## grattarolaite (Fe3PO7), under biaxial strain of -2.25% in the (0001) plane
HSEsol results
remark: not the ground state
total magnetic moment per atom: 1.36 Bohr magnetons per atom

## W2Se3Te (space group P-6m2), P3m1-type order, 9% pairs of dissimilar atoms
PBE+D3(BJ) results
energy measured from that of the P3m1 ordering with an unlike-pair fraction of 6%: 0.696 meV atom⁻¹